Calculated properties

[TASK] missing oxygen atom near the interface of o-HfO2(100) on a-Al2O3, 5.1 Å into the amorphous Al2O3 from interface 2, at a site bonded to 3 Al (remark: one site in one model; a metastable level in HSE06; a lower structure may be missing; the same calculation in HSE06 missed its lab check): E(+2/+1) − E_v, orthorhombic HfO2 = 2.64 eV
[r2SCAN ΔSCF on HSE06 geometries] amorphous SiO2 on amorphous InGaZnO4, In atom (bonded to 4 O at 2.02 to 2.19 Å and 1 N at 2.28 Å; bonded to the added N; 0.1 Å into the amorphous InGaZnO4 from the interface) at an O vacancy with added N (charge +1; 0.3 Å into the amorphous InGaZnO4 from the interface) in a stack (remark: atoms' shifts narrowly missed their lab check; one small model of the interface; includes a wider rearrangement of the stack): In 3d chemical shift relative to the same atom in the absence of the defect = 0.13 eV
[hybrid DFT (HSE06)] wurtzite AlN (P63mc), Ti on Al's site, charge -1, spin 1, about C3v symmetry, nucleus: Al with 4 N at 1.84 to 1.92 Å, 3.22 Å from the atom with the most spin, mean of 3 alike: e²qQ/h of ²⁷Al = -5.40 MHz, η_EFG = 0.57, integrated spin magnetization in the atom's Voronoi volume = 0.011 electrons, PAW-sphere s spin population of the atom = 0.001 electrons, PAW-sphere p spin population of the atom = 0.002 electrons, d contribution to the site's PAW-sphere spin magnetisation = 0.002 electrons
[DFT (r2SCAN)] W on Hf's site near the interface of monoclinic HfO2(001) on amorphous SiO2, 1.1 Å into the monoclinic HfO2 from interface 2, at a site bonded to 7 O (remark: one site in one model; the same calculation in HSE06 missed its lab check): effective correlation energy U for defect charge q = +1 = 0.60 eV, effective correlation energy U for defect charge q = 0 = 1.33 eV
[all-electron r2SCAN ΔSCF on r2SCAN+rVV10 geometries] gaseous tert-butanol (tBuOH), O atom (bonded to H and C), isolated molecule: O 1s core-level shift with respect to O bound to 2 H atoms in gaseous H2O = -1.60 eV
[HISS] V_O defect in the interface region of a-La2O3 on a-SiO2, 0.5 Å into the amorphous La2O3 from interface 1, at a site bonded to 2 La + 1 Si (remark: one site in one model; shallow levels aren't counted; a nearby site is lower; a lower state of another sort isn't counted; a lower structure may be missing): lowest-formation-energy charge state with the Fermi level at the valence band edge of amorphous La2O3 = 2 e, charge state of lowest formation energy at the conduction band minimum of amorphous La2O3 = 0.00 e
[DFT (r2SCAN)] a-InZnO (In:Zn = 1:3), O atom (bonded to 1 In and 3 Zn; 2.69 Å from the defect) at an O vacancy holding one H (charge -1; as H on metal; the missing O was bonded to 2 In and 2 Zn; nearest metals Zn at 2.1 Å, In at 2.2 Å, In at 2.3 Å, Zn at 2.8 Å and Zn at 3.0 Å) (remark: such values missed their lab check; a learned potential made the glass; it may ionize in a larger cell; metals trap two of the electrons, and in HSE06 such forms are almost never as stable as charge +1): C_Q (e²qQ/h) of ¹⁷O = -1.50 MHz, quadrupolar asymmetry = 0.69
[PW6B95-D3(BJ)//ωB97X-D3(BJ)] protonolysis reaction NiClI(g) + HI(g) → NiI2(g) + HCl(g) (remark: the same calculation in ωB97M-V missed its lab check on transition metals' reaction enthalpies): reaction enthalpy ΔH_r (298 K) = -22.3 kJ mol⁻¹
[RPBE//r2SCAN+rVV10] initially clean monoclinic HfO2(-111) with 5.3 HCl per nm² adsorbed, removal of one surface atom as H2O(g), 1.31 nm² cell (remark: not checked against measurements; a rebuilt layer, which a real surface needn't reach; an upper bound): lowest removal energy found among the sites, with any ligands supplied by the surface = 0.83 eV
[HSE06 on r2SCAN geometries] Nb-doped cubic SrTiO3 (Pm-3m) with 12.5% of the Ti sites substituted (2.1×10²¹ cm⁻³), periodic array of neutral dopants, at the undoped r2SCAN lattice, no spin-orbit coupling (remark: not checked against measurements; forms that distort the whole host were lower): energy shift of the lowest minority-spin split CBM level relative to the undoped host = -0.099 eV, spectral weight of the lowest component of the split conduction band minimum in the minority-spin channel = 78 %, shift of the second-lowest minority-spin CBM-derived level upon doping = 0.293 eV, spectral weight of the second-lowest minority-spin level derived from the conduction-band edge = 21 %
[transition-state theory on rev-vdW-DF2//r2SCAN+rVV10] otherwise uncovered (110) surface of InAs, reaction AsH2* → AsH* + H* (decomposition of an adsorbed fragment; the group's H moves to a surface As atom that is three or more bonds from its site) at two bonded surface atoms (In-AsH2 and As-H), 1.57 nm² cell (remark: r2SCAN+rVV10 missed its lab check on barriers; a higher saddle may lie on the way; the surface rearranged as it relaxed): common logarithm of the reaction rate constant over the barrier (s⁻¹) at T = 400 °C = 3.8, common logarithm of the reaction rate constant over the barrier (s⁻¹) at T = 550 °C = 5.2, common logarithm of the reaction rate constant over the barrier (s⁻¹) at T = 700 °C = 6.2
[LAK on r2SCAN geometries] a-InGaO (In:Ga = 1:5), Ga atom (bonded to 4 O; 1.38 Å from the defect) at an O vacancy (charge +2; the missing O was bonded to 3 Ga; nearest metals Ga at 1.4 Å, Ga at 2.2 Å, Ga at 2.4 Å, Ga at 3.4 Å and Ga at 3.5 Å) (remark: such values missed their lab check; a learned potential made the glass; the structure isn't a minimum in HSE06; includes a lasting rearrangement of the glass): ⁷¹Ga C_Q = -14.5 MHz
[LAK on r2SCAN geometries] amorphous In-Ga-Zn oxide (In:Ga:Zn = 1:4:1), Ga atom (bonded to 4 O; 3.97 Å from the defect) at interstitial H (charge -1; as a hydroxyl; nearest metals Ga at 2.5 Å, Zn at 2.7 Å, In at 2.7 Å, Ga at 3.0 Å and In at 3.0 Å) (remark: such values missed their lab check; a learned potential made the glass; it may ionize in a larger cell; metals trap two of the electrons, and in HSE06 such forms are almost never as stable as charge +1; includes a lasting rearrangement of the glass; the sign means little, as η is near 1): ⁷¹Ga C_Q = 20.3 MHz
[r2SCAN+rVV10] ZrCl4 on GaN(0001) with Cl:top-Ga = 3:4, coverage 0.95 per nm², intact (remark: the slab has an unscreened polarization field; a bond of the surface opens): net QTAIM charge of the adsorbate = 0.08 e, adsorption-induced vacuum level shift = 0.78 eV
[DFT-PBEsol] alpha-cristobalite SiO2 (101) surface carrying 4.9 × 10¹⁴ single silanols/cm², band of the scissor of CH2 bonded to C and O (2 modes per cell) at the reacting site after the step O-HfCl3* + glycol → O-HfCl2(OCH2CH2OH)* + HCl (earlier: HfCl4 binds at O-H and loses Cl as HCl), 1.6 nm² cell (remark: not checked against measurements; another conformer than in r2SCAN+rVV10; the product may have lower forms): per-cell infrared absorption intensity for light polarized normal to the surface = 9.0 km/mol
[DFT (r2SCAN)] platinum dialuminide (Fm-3m), fluorite-type structure, under a constant hydrostatic pressure of 4 GPa, in tension along [100], other stresses relaxed, stress and strain counted from the hydrostatic state (remark: past the first instability in r2SCAN): ΔH at tensile strain ε = 55% = 1113.5 meV per atom, ΔH at tensile strain ε = 57.5% = 1197.8 meV per atom, ΔH at tensile strain ε = 60% = 1281.1 meV per atom, ΔH at tensile strain ε = 62.5% = 1362.8 meV per atom
[DFT (r2SCAN)] N on O's site with added H near the interface of amorphous Al2O3 on amorphous InGa3Zn2O8, 2.5 Å into the amorphous InGa3Zn2O8 from interface 1 (remark: one site in one model; includes a wider rearrangement of the stack; an unsure charge correction; the passivant doesn't stay bonded at the defect; not checked against measurements): E_b(H) at constant q = +5 (vs. free H atom, E_b > 0 means bound) = 3.59 eV, E_b(H) at constant q = +4 (vs. free H atom, E_b > 0 means bound) = 4.52 eV, E_b(H) at constant q = +3 (vs. free H atom, E_b > 0 means bound) = 4.03 eV, E_b(H) at constant q = +2 (vs. free H atom, E_b > 0 means bound) = 3.52 eV, E_b(H) at E_F = E_V of a-InGa3Zn2O8 (vs. free H atom, E_b > 0 means bound) = 4.61 eV, E_b(H) at E_F = midgap of a-InGa3Zn2O8 (vs. free H atom, E_b > 0 means bound) = 3.76 eV
[optB86b-vdW on r2SCAN geometries] Ta4N3 (I4/mmm), Si migration by the interstitial mechanism, vacancy-ordered rock-salt structure (remark: not checked against measurements; a lower path may be missing): migration barrier within the (001) plane = 4.47 eV, E_m (3D), upper bound = 5.89 eV, transition-state solution energy of Si, highest saddle, vs. elemental bulk Si = 8.11 eV
[harmonic transition-state theory on optB88-vdW//rev-vdW-DF2] loss of one H atom from adsorbed CH3CH(CH3)OH to the Ir(111) surface, leaving CH3CH(CH2)OH* and H*, at a CO precoverage of 7.8 per nm², 1.03 nm² cell (remark: the same calculation in rev-vdW-DF2 missed its lab check on clean surfaces' barriers; the layer rearranges into a higher form than its reference, and a lower one may exist; may be too fast, as any rise to the separated fragments isn't counted): log₁₀ of the forward rate constant k_f (s⁻¹) at 200 °C = 0.9, log₁₀ of the forward rate constant k_f (s⁻¹) at 300 °C = 2.9, log₁₀ of the forward rate constant k_f (s⁻¹) at 400 °C = 4.3, decadic logarithm of the reactive sticking coefficient at 300 °C in the absence of blocking by the layer = -9.7
[r2SCAN+rVV10] non-crystalline CaMgSi2O6, one H2O molecule, at one cell's lowest site, centred 2.2 Å from the nearest atom of the undisturbed glass, closest contact H to O 1.43 Å, at rest (remark: a learned potential made the glass; for the intact gas, which may also react with the glass): 7th highest guest harmonic frequency in the frozen-host approximation = 390 cm⁻¹, 8th highest guest harmonic frequency in the frozen-host approximation = 300 cm⁻¹, 9th highest guest harmonic frequency in the frozen-host approximation = 230 cm⁻¹
[ωB97X-D3(BJ)] transition state for the gas-phase ligand-exchange reaction ReF6 + AlH(CH3)2 → ReHF5 + Al(CH3)2F, doublet path, step 1 of 2: scissile Re–F bond distance = 1.92 Å, Re-F MBO (bond broken on reaction) = 0.71, scissile Al–H bond distance = 1.62 Å, Al-H MBO (bond broken on reaction) = 0.79, Re–H distance (bond formed in the reaction) = 2.71 Å, Mayer bond order of the Re–H bond formed in the reaction = 0.16
[rev-vdW-DF2] loss of one H atom from adsorbed CH3CH(CH3)OH to the Mo(110) surface, leaving CH3C(CH3)OH* and H*, at a (CH3)3CN precoverage of 2.9 per nm², 1.75 nm² cell (remark: this method missed its lab check on clean surfaces' barriers): reaction barrier measured from the adsorbed reactant = 1.30 eV, transition-state level on the energy profile, with the gas-phase reactant as zero = 0.84 eV
[hybrid DFT (HSE06)] OH2_S defect in free-standing single-layer 2H-MoS2 (remark: the same atoms are lower as another defect; such values missed their lab check): (0/−) charge transition level above the VBM = 2.47 eV, (0/−) charge transition level below the CBM = -0.25 eV, defect level ε(0/-1) with respect to the vacuum level = -3.91 eV
[collision-limit rate theory on CCSD(T)//ωB97X-D3(BJ)] vapor-phase ligand metathesis of TiH3I with BH3 giving TiH4 and BH2I (remark: not checked against measurements; no saddle was found, and the real rate may be far lower; the pair may be trapped as a complex): common logarithm of an upper bound on the second-order rate coefficient in cm³ molecule⁻¹ s⁻¹ at 100 °C in the infinite-pressure limit = -28.3, common logarithm of an upper bound on the second-order rate coefficient in cm³ molecule⁻¹ s⁻¹ at 200 °C in the infinite-pressure limit = -24.3, common logarithm of an upper bound on the second-order rate coefficient in cm³ molecule⁻¹ s⁻¹ at 300 °C in the infinite-pressure limit = -21.7, common logarithm of an upper bound on the second-order rate coefficient in cm³ molecule⁻¹ s⁻¹ at 400 °C in the infinite-pressure limit = -19.8
[PBEsol ΔSCF on r2SCAN+rVV10 geometries] OH-terminated amorphous Al2O3 (7.2 OH nm⁻²), N atom (in C12H31MoN4; bonded to H, 2 C and Mo; donating an H bond to O) of reacted Mo(NtBu)2(NMe2)2 (turned into C12H31MoN4 (with H from the slab, on O)), coverage 0.45 per nm² (remark: not checked against measurements; one small patch, and a learned potential made the glass; the surface is metastable, as it has a lower form; other products may be lower): N 1s CLS vs. N bonded to 2 C and Mo in gaseous Mo(N-t-Bu)2(NMe2)2 = 1.83 eV
[optB88-vdW//rev-vdW-DF2] the reaction Ni(CH2CHCH2)(Cp)* → Ni(CH2CHCH2)* + (Cp)* on Al/Ni-terminated NiAl(110) precovered with 3.0 (Cp) per nm², 1.64 nm² cell (remark: the same calculation in rev-vdW-DF2 missed its lab check on clean surfaces' barriers; the barrier may be too high, as the path starts above the reactants' lowest state; DFT didn't follow the whole path): reaction barrier measured from the adsorbed reactant = 2.19 eV, transition-state level on the energy profile, with the gas-phase reactant as zero = 1.47 eV
[r2SCAN+rVV10//rev-vdW-DF2] reaction Rh(C2H4)2(Cp)* → Rh(C2H4)2* + (Cp)* on Rh(211) precovered with 11.2 H per nm², 1.78 nm² cell (remark: the same calculation in rev-vdW-DF2 missed its lab check on clean surfaces' barriers; an adsorbate's ring lies on the surface, and has nearly left its metal; an adsorbed state may be short-lived; no saddle, as the path falls straight to the products; the slab's lower magnetic state isn't used): energy of the highest point on the proposed path relative to the adsorbed reactant = 0.14 eV
[DFT (r2SCAN)] a-InGaO (In:Ga = 1:2), Ga atom (bonded to 4 O; 3.50 Å from the defect) at interstitial H (charge -1; as H on metal; nearest metals Ga at 1.7 Å, In at 1.9 Å, Ga at 3.1 Å, Ga at 3.2 Å and In at 3.2 Å) (remark: such values missed their lab check; a learned potential made the glass; usually not the lowest form at this charge; includes a lasting rearrangement of the glass): ⁷¹Ga C_Q = -11.1 MHz, quadrupolar asymmetry = 0.77
[r2SCAN+rVV10] (10-10) surface of β-Si3N4 with NH2 and NH coverages of 4.5 and 4.5 nm⁻², C atom (bonded to 2 H, C and Zn; one of 2 alike) of intact adsorbed ZnEt2, coverage 0.76 per nm²: carbon–hydrogen bond length = 1.10 Å, C–C bond length = 1.53 Å, carbon–zinc bond length = 1.98 Å, Δz above the uppermost heavy atom of the adsorbate-free surface = 1.0 Å
[LC-ωPBE-D3(BJ)/SMD//B3LYP-D4] the aqueous cleavage of the Mo-O bond of MoO2(OH)-OMoO2OH (a cluster model of MoO3) by water, 4 further explicit waters, in pure water, hydrolysis (remark: this method missed its lab check; the metal has fewer neighbors than in many solids, so may react far more easily than its film; the metal may hold too few waters; ωB97M-V's barriers on metals are below measured ones; forms with a further bridge, which can be much lower, were left out): ΔG‡ at 25 °C (maximum rise in G from the reactants or any prior minimum) = 24.7 kJ mol⁻¹, common logarithm of the transition-state theory (TST) rate per bond per second in pure water at 25 °C = 8.5
[DFT-PBEsol] polar o-Hf0.5Zr0.5O2 with 6.25% of the cations replaced by Li and 4.69% of the O sites left vacant as compensation, stress-free, one quasi-random Hf15Zr15Li2O61 cell, single domain, axis 1 the long one and 3 along the polarization as counted from fluorite (remark: not checked against measurements; the polar phase is strongly distorted; functionals disagree widely): piezoelectric strain constant d33 = 0.1 pm/V, thin-film piezoelectric coefficient d33,f along c, substrate-clamped = 0.01 pm/V
[HSE06 ΔSCF on r2SCAN geometries] amorphous In2O3 (a-In2O3), nearest metal to an H on metal at an O vacancy holding two H (charge +2) (remark: not checked against measurements; a learned potential made the glass): 1σ scatter in ΔE_B(In 3d) over 7 sites where the atom is In = 0.20 eV